Simulation summary

## Ag2AuGaF6 in C2/m
r²SCAN results
bulk/shear modulus ratio: 3.17
v_l: 3.35 km/s
S-wave velocity V_S: 1.58 km/s
Debye velocity: 1.77 km/s
Debye temperature θ_D: 219 K
minimum lattice thermal conductivity: 0.62 W/mK

## Sm2ZrS5 in Pnma
r²SCAN results
energy separation between the two highest valence bands: 0.18 eV

## ThPdIn in P-62m
r²SCAN results
reflectance at 450 nm: 53 %
reflectance at 550 nm: 56 %
reflectance at 633 nm: 59 %
reflectance at 650 nm: 58 %

## Na2NiOsO6 in P21/c
r2SCAN+U results
average volume per atom: 11 Å³ per atom

## K2Os3WO12 in Cm
r²SCAN results
net magnetic moment μ: 0.0 Bohr magnetons per atom

## La4Sn2P in C2/m
r²SCAN results
Fermi-level DOS including spin-orbit effects: 0.67 per eV per atom

## TlGeRuO6 in P312
r²SCAN results
formation energy relative to the convex hull: 7 meV/atom
cohesive energy per atom: 4.49 eV atom⁻¹
density: 7.51 g/cm3
heat of formation with spin-orbit effects included: -1.224 eV atom⁻¹

## ScTiN2 in P4/mmm
r²SCAN results
plasma frequency: 5.81 eV
rms band velocity at the Fermi level: 6.89 ×10⁵ m/s
electrical resistivity times electron MFP: 10.3 ×10⁻¹⁶ Ω m²
ħω_p,min: 5.68 eV
maximum plasma frequency: 6.05 eV
ρ × λ (best axis): 9.81 ×10⁻¹⁶ Ω m²

## Li3Pb2NpS6 in C2/m
r²SCAN results
formation energy from the elements: -1.2 eV atom⁻¹

## LiBiIn2O6 in R3
r²SCAN results
formation energy from the elements: -1.6 eV atom⁻¹

## Cr4WF12 in I4/mmm
r2SCAN+U results
effective density of states at the valence band edge at room temperature: 1.2e+20 cm^-3
energy separation to the next valence band of the same spin: 0.46 eV

## Ca7Bi3N2 in I4/mmm
r2SCAN+rVV10 results
plasma frequency: 2.03 eV
rms band velocity at the Fermi level: 3.84 ×10⁵ m/s
electrical resistivity times electron MFP: 47.0 ×10⁻¹⁶ Ω m²
ħω_p,min: 1.39 eV
maximum plasma frequency: 2.28 eV
ρ × λ (best axis): 37.3 ×10⁻¹⁶ Ω m²

## HfSnSe3 in P21/m
r2SCAN+SOC results
spin-splitting energy ΔE (VB): 0.00 meV
k-linear spin-splitting coefficient of the valence band: 0.00 eV Å
spin splitting of the conduction band: 0.00 meV
conduction-band spin-splitting constant α: 0.00 eV Å

## Zr(PO4)F in C2/c
r²SCAN results
electron effective mass at 16° from the normal to the ab plane: 1.4 m₀
electron effective mass m_e* at 16° from a: 1.7 m₀
m_e*[010]: 11 m₀

## Ba9Ge4O in I4/m
r2SCAN shifted to the HSE06 gap results
computed absorption onset relative to the band gap: 0.16 eV
E_onset (direct absorption, α = 10/μm): 0.91 eV
coefficient of direct absorption for 589 nm light: 47 per μm
theoretical maximum power conversion efficiency of a 0.5 μm thick solar cell from direct absorption: 10.5 %

## Li2Rh2US6 in C2/m
r²SCAN results
largest local spin moment inside an integration sphere: 1.71 Bohr magnetons

## Zr2Co3Ni in R-3m
r²SCAN results
Im ε_inter at ħω = 3 eV: 19
Im ε_inter at ħω = 5 eV: 8.5

## ZrRh5Zn2 in I4/mmm
r²SCAN results
Im ε_inter at ħω = 3 eV: 19
Im ε_inter at ħω = 5 eV: 8.5

## ZrPd2Si2 in Cmc21
r²SCAN results
Im ε_inter at ħω = 0.5 eV: 41
Im ε_inter at ħω = 0.75 eV: 55
Im ε_inter at ħω = 1 eV: 37
Im ε_inter at ħω = 1.25 eV: 26
Im ε_inter at ħω = 1.5 eV: 24
Im ε_inter at ħω = 2 eV: 16

## InGaTe in P3m1
r2SCAN+rVV10 results
magnitude of C_Q(Ga): 4.52 MHz
maximum gallium nuclear quadrupole resonance (NQR) frequency: 2.26 MHz
V_zz(Te): 4.68 ×10²¹ V/m²
Te-site field-gradient asymmetry parameter: 0.00

## Ag3IrF7 in Cm
r2SCAN shifted to the HSE06 gap results
refractive index n (λ → ∞): 1.94
ε_∞: 3.76
refractive index n (λ = 589 nm): 2.22
optical birefringence (λ → ∞): 0.131
birefringence at 589 nm: 0.489
E_onset (direct absorption, α = 1/μm): 1.80 eV

## Rh2InSn in I4/mmm
r²SCAN results
product of resistivity and electron mean free path along the least favourable axis: 16.1 ×10⁻¹⁶ Ω m²

## CaGaO(BO3) in Ccc2
r²SCAN results
m_h* (∥ c): 9.2 m₀
a-axis hole mass m_h,a: 23 m₀
effective mass of holes in the b direction: 40 m₀

## Ti6ZnIn3 in P21/m
r²SCAN results
first-neighbor distance r(Ti–Ti): 2.78 Å
minimum Ti–Zn interatomic distance: 2.83 Å
minimum Ti–In interatomic distance: 2.90 Å